r2SCAN+rVV10 gives substitutional lanthanum at the Hf site in the 180° polarization domain wall lying on (110) in Pca2_1 Hf0.5Zr0.5O2 (with the tetragonal pattern reversed and the polar layers in register, cations ordered in planes that alternate along c, charge -1, defect at (0, 0, 0) of the non-polar parent's cell, one defect per 74 Å² of wall) a shortest bond of La (at its best place at the wall) of 2.21 Å, a Bader charge of La (at its best place at the wall) of 2.13 e, a shortest bond of La (in its preferred domain) of 2.23 Å and a Bader charge of La (in its preferred domain) of 2.14 e.
r2SCAN+rVV10 predicts that lanthanum on the hafnium sublattice at the 90-degree head-to-tail (011) domain wall in Pca21-phase HfO2 (a twin that exchanges b and c, by the operation (a,c,b), charge -1, defect at (0, 0, 0) of the non-polar parent's cell, one defect per 74 Å² of wall) has a shortest bond of La (at its best place at the wall) of 2.22 Å, a Bader charge of La (at its best place at the wall) of 2.14 e, a shortest bond of La (in its preferred domain) of 2.21 Å and a Bader charge of La (in its preferred domain) of 2.14 e.